Formula, System, Method, Remark, Result
Zn at the coincidence interface of Ir(111) with N-terminated TiN(111), "most stable interstitial site, one solute atom per 1.02 nm², matched at 16:13 surface cells, rotated by 13.9°, TiN strained by 0.8% and 0.8%", r2SCAN meta-GGA, "not checked against measurements; an idealized interface, with no sites tried inside the TiN", "solute segregation energy, referenced to a substitutional site in bulk Ir (negative values favour segregation) -0.84 eV"
Ti at the coincidence interface of Ir(111) with bcc Ta(110), "one solute atom per 0.77 nm², matched at 6:5 surface cells, rotated by 19.5°, Ta strained by 0.8% and -1.3%", r2SCAN meta-GGA, "not checked against measurements; an idealized interface, with no sites tried inside the Ta", "ΔE_seg for the most stable segregation site, bulk Ir substitutional reference (negative = attractive) 0.12 eV"